First-principles data

Compound & Symmetry & Case & Method & Remark & Result & lab value \\
\hline
TlNO$_2$ & P3$_1$21, #152 & - & rSCAN & doubtful & harmonic average of the effective mass of holes over crystal directions 1.504 m_0 & - \\
Sb$_4$O$_7$ & P-1, #2 & - & DFT (PBEsol) & - & harmonic average of the effective mass of holes over crystal directions 1.574 m_0; median photon energy of the optical transitions 6.001 eV & - \\
Zn3STeSe & Cc & - & AM05 & - & harmonic average of the effective mass of holes over crystal directions 0.262 m_0 & - \\
Mo2STe3 & Pmn21 & - & rev-vdW-DF2 & - & harmonic average of the effective mass of holes over crystal directions 1.769 m_0 & - \\
WSSe & Pm & sheet, 1 layer & GLLB-SC & - & harmonic average of the effective mass of holes over crystal directions 0.412 m_0 & - \\
AgZnGaS3 & Cm & - & r2SCAN meta-GGA & doubtful & harmonic average of the effective mass of holes over crystal directions 1.141 m_0 & - \\
Cs$_3$InBr$_4$ & I4/mmm, #139 & - & r²SCAN-L & - & harmonic average of the effective mass of holes over crystal directions 0.733 m_0 & - \\
SrHBr$_2$ & Pm, #6 & - & r2SCAN meta-GGA & - & harmonic average of the effective mass of holes over crystal directions 4.011 m_0; shear modulus (VRH average) 11.48 GPa; Young's modulus (Voigt–Reuss–Hill average) 29.32 GPa; Poisson's ratio from the Hill-averaged bulk and shear moduli 0.277; polycrystalline longitudinal sound velocity 3.102 km s⁻¹; transverse acoustic velocity v$_T$ in polycrystalline form 1.722 km s⁻¹ & - \\
K$_4$AuBr$_2$Cl & P2/m, #10 & - & DFT (PBEsol) & doubtful & harmonic average of the effective mass of holes over crystal directions 1.786 m_0 & - \\
β-Zn$_3$As$_2$O$_6$ & - & - & TM & doubtful & harmonic average of the effective mass of holes over crystal directions 2.764 m_0 & - \\
Ga$_2$V$_2$O$_7$ & C2/m, #12 & - & r²SCAN+rVV10 & - & harmonic average of the effective mass of holes over crystal directions 1.290 m_0; maximum site-projected spin moment 0.820 Bohr magnetons & - \\
InGa$_2$S$_2$Se & Cm, #8 & - & optB88-vdW & - & harmonic average of the effective mass of holes over crystal directions 0.660 m_0 & - \\
Mg$_4$SiGe$_3$P$_2$As$_6$ & P1, #1 & - & DFT (PBEsol) & - & harmonic average of the effective mass of holes over crystal directions 0.201 m_0; alloy formation enthalpy from the C2 parent compounds Mg$_2$Si$_2$PAs$_3$ and Mg$_2$Ge$_2$PAs$_3$ 0.326 meV atom⁻¹ & - \\
Ta3VSe10 & Pm & - & r²SCAN+D3(BJ) & - & harmonic average of the effective mass of holes over crystal directions 0.791 m_0; alloy formation enthalpy from the Pmmn parent compounds V$_2$Se$_5$ and Ta$_2$Se$_5$ 4.195 meV atom⁻¹ & - \\
AgGaSeSO8 & Cm & - & DFT (PBEsol) & doubtful & harmonic average of the effective mass of holes over crystal directions 3.304 m_0 & - \\
Ag$_3$AlGa$_2$S$_6$ & P31m, #157 & - & r2SCAN meta-GGA & doubtful & harmonic average of the effective mass of holes over crystal directions 0.599 m_0 & - \\
SrGaAlSe4 & P4/nbm & - & r²SCAN+D3(BJ)-ATM & - & harmonic average of the effective mass of holes over crystal directions 0.728 m_0 & - \\
LiCuIn4AsPS4 & Pmn21 & - & r2SCAN meta-GGA & doubtful & harmonic average of the effective mass of holes over crystal directions 0.408 m_0 & - \\
Ac$_4$Cu$_2$Ag$_2$O$_4$SeS$_3$ & Fmm2, #42 & - & DFT (PBEsol) & - & harmonic average of the effective mass of holes over crystal directions 0.593 m_0; alloy formation enthalpy from the I4mm parent compounds Ac$_4$Cu$_4$O$_4$SeS$_3$ and Ac$_4$Ag$_4$O$_4$SeS$_3$ 22.27 meV atom⁻¹ & - \\
LuOH & R-3m, #166 & - & HSE06 hybrid DFT & - & harmonic average of the effective mass of holes over crystal directions 0.810 m_0 & - \\
Pb$_5$CdS$_6$ & P-3m1, #164 & - & DFT (PBEsol) & - & harmonic average of the effective mass of holes over crystal directions 0.191 m_0; shear modulus (VRH average) 27.66 GPa; Young's modulus (Voigt–Reuss–Hill average) 72.48 GPa; C11 95.51 GPa; C12 46.05 GPa & - \\
Ge$_2$Bi$_2$Se$_5$ & Cm, #8 & - & DFT (PBEsol) & doubtful: the gap is so narrow that the bands may be inverted & harmonic average of the effective mass of holes over crystal directions 0.216 m_0 & - \\
Sn3GeS4Se4 & P222 & - & MN15-L & - & harmonic average of the effective mass of holes over crystal directions 2.888 m_0 & - \\
Ga$_6$P$_5$As & C2, #5 & - & r2SCAN meta-GGA & - & harmonic average of the effective mass of holes over crystal directions 0.212 m_0; shear modulus (VRH average) 56.13 GPa; Young's modulus (Voigt–Reuss–Hill average) 138.0 GPa; Poisson's ratio from the Hill-averaged bulk and shear moduli 0.230; Vickers hardness H$_V$ from an empirical formula 8.476 GPa; polycrystalline longitudinal sound velocity 6.066 km s⁻¹ & - \\
ZrPt2S6 & C2/m & - & vdW-DF3-opt2 & - & harmonic average of the effective mass of holes over crystal directions 1.913 m_0 & - \\
CdHgTe$_2$ & P2$_1$/c, #14 & - & rVV10 & - & harmonic average of the effective mass of holes over crystal directions 0.229 m_0 & - \\
SnGeS$_2$Se$_2$ & P2$_1$/m, #11 & two-dimensional crystal, 4L & r²SCAN+rVV10 & - & harmonic average of the effective mass of holes over crystal directions 0.440 m_0 & - \\
AlB4N4P & Cm & - & r2SCAN meta-GGA & doubtful & harmonic average of the effective mass of holes over crystal directions 0.338 m_0 & - \\
InGa$_5$TeSe$_5$ & Cm, #8 & - & r²SCAN+D3(BJ) & - & harmonic average of the effective mass of holes over crystal directions 0.300 m_0 & - \\
HfPtS$_3$Se & Pm, #6 & two-dimensional crystal, 1 monolayer & rVV10 & - & harmonic average of the effective mass of holes over crystal directions 0.792 m_0 & - \\
rutile TiO2 & P42/mnm & - & DFT (PBEsol) & - & harmonic average of the effective mass of holes over crystal directions 2.915 m_0 & TiO2 (anatase, I41/amd): hole mass = 0.8 m_e (298 K) \\
Al$_2$In$_2$PAsSb$_2$ & Amm2, #38 & - & WC & doubtful: the gap is so narrow that the bands may be inverted & harmonic average of the effective mass of holes over crystal directions 0.091 m_0 & - \\